As measured, unstrained BaO (Fm-3m) has a static permittivity of 32.8. According to PBEsol, B8 barium monoxide (+2.4% uniaxial strain along [1-100]) has a static dielectric constant of 27.8.